Computed values

- SiOCH, modeled as methylated amorphous SiO2 with 2.8 Si-CH3 and 1.4 OH per nm², reaction O-H* + MoCl5 → O-MoCl4* + HCl at a full inhibitor layer of bis(dimethylamino)dimethylsilane (bound by SiMe2(NMe2)2 + H* → SiC4H12N* + C2H7N; 0.7 per nm²), 1.45 nm² cell, gas at 10 Pa: transition-state theory on HSE06-D3(BJ)//r²SCAN+rVV10 (remark: not checked against measurements; its electronic state is in doubt; one patch of a glass that a learned potential made; the adsorbed precursor is ionized, so this holds only at about one per cell; the slab may have a lower form; with estimated vibrations) Arrhenius activation energy of the reaction from the adsorbed state (400 °C) 2.46 eV, log10 of the rate constant of the reaction from the adsorbed state in s⁻¹ (400 °C) -6.6